tetragonal Nb$_{6}$NiCu in I4/mmm, (100) slab, 11.6-Å-thick slab by WC -> density of states within about 0.2 eV of the Fermi level 1.136 states/eV per atom
monoclinic CsKAs$_{2}$F$_{8}$ in C2 by LMBJ -> electron effective mass 1.99 m_e
tetragonal NbZn$_{2}$Al in P4/mmm, neutral aluminum-on-zinc antisite (AlZn), relative to the pure elements, supercell of 32 atoms by r2SCAN meta-GGA -> formation energy -0.20 eV
tetragonal Y$_{4}$HfN$_{5}$ in I4/m, sulfur at the nitrogen position (SN) (next to 2 Hf and 4 Y), 1-in-15 replacement by r2SCAN meta-GGA (remark: doubtful) -> substitution energy 0.87 eV
T2-Ta$_{5}$B$_{2}$Si, neutral vacant tantalum site (VTa) (4-fold site), relative to the pure elements, supercell of 32 atoms by HSE06 hybrid DFT (remark: doubtful: it includes the strain energy of another functional's geometry) -> formation energy 3.25 eV
monoclinic CsAuSe$_{3}$ in C2/c, (110) slab, 11.0-Å-thick slab by r2SCAN+rVV10 -> electron affinity 3.71 eV
hexagonal Zr$_{4}$C$_{2}$SbS in P-6m2, neutral vacant zirconium site (VZr) (site 2 of 2), 32-atom supercell by r2SCAN+SOC -> density of states within about 0.4 eV of the Fermi level 0.364 states/eV per atom
Sc8AsP3Sb4 in I4/mmm by r2SCAN+SOC -> formation energy -1.30 eV/atom
orthorhombic SrPb$_{2}$F$_{6}$ in Immm, (110) slab, 10.1-Å-thick slab by DFT (PBEsol) -> electron affinity 2.22 eV
orthorhombic Sc$_{2}$Al$_{3}$N$_{5}$ in Imm2, sulfur at the nitrogen position (SN) (next to 4 Al), 1-in-25 replacement by r2SCAN meta-GGA -> substitution energy 1.81 eV
Y2OBr2 in C2/m by HSE06+D3(BJ) -> calculated smallest direct gap 0.499 eV
monoclinic Na$_{2}$ZnPH in P2$_{1}$/m, (100) slab, 17.9-Å-thick slab by HISS -> calculated band gap 1.82 eV